Calculated properties

With GGA-PBEsol, we obtain for Ge diffusion along the (11-21)[1-100] symmetric tilt grain boundary in hcp Ru (remark: the same calculation in r2SCAN missed its lab check) a ΔE_sub of Ge relative to the most stable Ge state there of 0.00 eV and an energy difference between the substitutional Ge–vacancy pair on Ru sites and the most stable state of Ge there of 1.78 eV.